hexagonal La6PdGa2 (P-62m) by r2SCAN -> quadrupole coupling size (Ga) 0.456 MHz, highest NQR line (Ga) 0.228 MHz
orthorhombic Ta3Nb2Al (Cmmm) by r2SCAN -> quadrupole coupling size (Al) 2.69 MHz, highest NQR line (Al) 0.728 MHz
VZn2 (I4/mmm) by r2SCAN -> quadrupole coupling size (Zn) 8.25 MHz, highest NQR line (Zn) 2.47 MHz
Ba2IrCuGa6 (R-3m) by r2SCAN -> quadrupole coupling size (Cu) 9.92 MHz, highest NQR line (Cu) 4.96 MHz, field gradient Vzz (Ga) -10.1 ×10²¹ V/m², field gradient's asymmetry (Ga) 0.23, quadrupole coupling size (Ga) 41.7 MHz, highest NQR line (Ga) 21.0 MHz